Calculated properties

BaZnBi2 (I4/mmm) / r2SCAN+rVV10 / ΔEf: -0.62 eV atom⁻¹